DFT results

formula, case, method, remark, "lowest principal value of the elastic dipole difference, saddle point minus orientation-averaged ground state (positive = expansive) [eV]", intermediate principal value of the saddle-point elastic dipole tensor relative to the orientation-averaged ground state (positive = expansive) [eV], "maximum eigenvalue of the elastic dipole difference P_saddle − ⟨P_gs⟩, with ⟨ ⟩ the average over orientations (positive = expansive) [eV]"
diamond cubic Si, "aluminum–vacancy pair moving on the silicon sublattice, path: the lowest for long-range travel, charge 0", r2SCAN, this method missed its lab check, -7.9, 0.7, 11.5
hexagonal La2O3, "interstitial indium (In_{i}) diffusion, path: the lowest for long-range travel within one plane, charge +1", PBEsol, a rival form or path lies close; not checked against measurements, -1.6, 8.0, 22.4